DFT results

formula; case; theory; remark; depth of the projectile (at 63.9 fs) [Å]; depth of the projectile (at 87.5 fs) [Å]
Cl-terminated Si0.5Ge0.5(100)-(2×1) (one Cl per dimer atom); one impact of a neutral 25 eV Ar atom, incident along the normal, aimed at a point 0.1 Å from the highest atom, which is Cl, on a line that passes 0.10 Å from Cl 2.0 Å above the top and 0.75 Å from Ge at the top, slab at 0 K, depths below the host's highest atom, negative above it; r2SCAN molecular dynamics; one trajectory, not a mean; -3.78; -4.35